Simulation summary

1. Rb3ZnF6 [I4/m]: r²SCAN net spin moment 0.10 Bohr magnetons per atom